DFT results

atomic N adsorbate/Ru(10$\bar{1}$1) system by rev-vdW-DF2 -> net QTAIM charge on the adsorbate -0.94 e, adsorption-induced work function shift Δφ for a surface area of 0.93 nm² per adsorbate 0.04 eV, wavenumber of the stiffest harmonic adsorbate mode 419 cm^-1
Al(CH3)F adsorbed on Mo(111) by rev-vdW-DF2 (remark: some starts fell apart, so it may be short-lived) -> net QTAIM charge on the adsorbate -0.11 e, adsorption-induced work function shift Δφ for a surface area of 1.2 nm² per adsorbate -0.08 eV, wavenumber of the stiffest harmonic adsorbate mode 2949 cm^-1
Al(acac)(CH$_3$)/Rh(111), acac: acetylacetonate by rev-vdW-DF2 -> net QTAIM charge on the adsorbate 0.22 e, adsorption-induced work function shift Δφ for a surface area of 1.01 nm² per adsorbate -0.89 eV, wavenumber of the stiffest harmonic adsorbate mode 3035 cm^-1